Calculated properties

According to mBEEF, tetranickel nitride (Ni4N) [Pm-3m] has a net moment of 0.39 μB/atom.
At the LDA (VWN) level, europium oxychloride (EuOCl) [R-3m] shows a net moment of 2.00 μB/atom.
According to DFT (LDA), Mg3Mn3Se4Te2 [P3m1] (remark: not the ground state) has a net moment of 1.23 μB/atom.
At the HSE12 level, Ba2SrMn2O8 [R-3m] ((0001) plane strained biaxially by -0.75%) shows a net moment of 0.31 μB/atom.